Computed values

MgY2Rh (P4/mmm), neutral helium interstitial, 32-atom cell
functional: DFT (r2SCAN)
largest shift of a host atom: 0.186 Å

ScAgGa (P-6m2), substitutional palladium impurity at the silver site, 8.33% Pd
functional: r2SCAN+SOC
density of states within about 0.4 eV of the Fermi level: 0.553 states/eV per atom